Sn3Pd12W (P4/mmm), neutral palladium vacancy (V_Pd) (site 5 of 5), 32-atom host supercell, chemical potentials taken from the elemental phases; r²SCAN; formation energy: 1.12 eV
Be4RbAs3 (P4/mmm), neutral rubidium vacancy (V_Rb), 32-atom host supercell; r²SCAN; average outward breathing displacement of the defect's nearest neighbours: -0.007 Å; largest displacement of a host atom: 0.032 Å
MnReIr8 (P4/m); GGA-PBEsol; formation energy from the elements: -0.10 eV per atom
LaInOSe2 (Aem2); r²SCAN; a-axis length: 13.42 Å; unit-cell edge length b: 5.831 Å; c-axis length: 5.927 Å
Zn2Cd4SeTe5 (P1); r²SCAN; a-axis length: 4.459 Å; unit-cell edge length b: 7.363 Å; c-axis length: 11.84 Å
Ir2Ta2La (I4/mmm), substitutional nickel on the iridium site (Ni_Ir), doped with 25% nickel; GGA-PBEsol; density of states within about 0.4 eV of the Fermi energy: 0.787 states/eV per atom
C54 TiSi2, substitutional gadolinium on the titanium site (Gd_Ti), substituted fraction x = 1/12; GGA-PBEsol; a-axis length: 4.808 Å; unit-cell edge length b: 8.253 Å; c-axis length: 8.601 Å; average distance from the dopant site to its 10 nearest neighbors: 2.782 Å; relative change in volume per atom: 3.169 %
Sc5GeS4, (110) thin film, parent-cubic {210} orientation, thickness of about 12 Å, with replacement of the outermost scandium by indium; optB88-vdW; work function Φ: 4.55 eV
PtRaBr3Cl3 (Cm); r²SCAN; mean atomic volume: 30.0 Å^3/atom
Al2AgTi (I-4m2), (100) face, t_film = 9.7 Å; HSE06; calculated bandgap: 0.00 eV
Ti8C5 (R-3m), Ir substituting for Ti (3-fold site), 1 in 16; MS1 (remark: doubtful: it includes the strain energy of another functional's geometry); energy of substitution: 1.07 eV
Sr2FeNbO6 (P21/c), (010) surface, 11.1 Å film; HISS (remark: not the ground state); electron affinity χ: 3.32 eV
orthorhombic perovskite HfSrO3 (Pnma), substitutional titanium on the strontium site (Ti_Sr), substituted fraction x = 1/8; HSE06; a-axis length: 5.750 Å; unit-cell edge length b: 8.161 Å; c-axis length: 5.726 Å; average distance from the dopant site to its 8 nearest neighbors: 2.649 Å; relative change in volume per atom: -1.577 %
Mn2ZrB2 (I4/mmm); HSE06; magnetic moment: 1.12 Bohr magnetons per atom
KNiCl3 (C2/m); LDA; magnetic moment: 0.40 Bohr magnetons per atom
Ba2ZrTiN4 (P4mm); WC; calculated largest spacing between adjacent energy levels near the Fermi level: 0.734 eV; calculated gap between the highest occupied and lowest unoccupied levels: 0.734 eV